compound, case, theory, remark, result
amorphous SiO2 surface bearing 4.1 OH groups per nm², "reaction [C6H6O3P]* + Ru(tmm)(CO)3 → [C6H6O3P]Ru(tmm)(CO)2* + CO (Ru(tmm)(CO)3 = tricarbonyl(trimethylenemethane)ruthenium) at a full inhibitor layer of phenylphosphonic acid (bound by PhPO3H2 + OH* → PC6H6O3* + H2O; 3.4 per nm²), less one molecule per cell,, lateral cell area 1.45 nm², under 10 Pa of gas", transition-state theory on ωB97M-V//r2SCAN+rVV10, not checked against measurements; one patch of a glass that a learned potential made; the slab has a lower form; with estimated vibrations, log10 of the rate coefficient for desorption of the gaseous product in s⁻¹ at 250 °C 13.0
amorphous HfO2 surface bearing 6.7 OH groups per nm², "reaction O-H* + InMe3 → O-InMe2* + CH4 (InMe3 = trimethylindium) at a full inhibitor layer of butanethiol (bound by BuSH + OH* → C4H9S* + H2O; 3.3 per nm²), less one molecule per cell,, lateral cell area 1.19 nm², under 10 Pa of gas", transition-state theory on r2SCAN+rVV10, not checked against measurements; one patch of a glass that a learned potential made; with estimated vibrations, log10 of the rate coefficient for desorption of the gaseous product in s⁻¹ at 250 °C 12.2; decadic logarithm of the reaction probability per incident molecule at 250 °C -2.7
clean W(110) surface, "reaction C2H5S* + H2O → C2H6S + OH* at a full inhibitor layer of diethyl sulfide (bound by Et2S → C2H5S* + C2H5*; 2.7 per nm²), lateral cell area 1.48 nm², under 10 Pa of gas", transition-state theory on r2SCAN+rVV10, this method missed its lab check on layers' densities and losses; the reference surface relaxed to a lower form, log10 of the rate coefficient for desorption of the gaseous product in s⁻¹ at 250 °C 2.7; decadic logarithm of the reaction probability per incident molecule at 250 °C -15.5